We ran MACE-MPA-0 (machine-learned potential) on diindium trioxide (In₂O₃) in Pnma and found that its energy relative to the Ia-3 structure is 218.9 meV/atom.